crystal  space group  theory  cell volume per atom [Å^3/atom]
CaPd9Hg2  I4/mmm  DFT-r2SCAN  16.4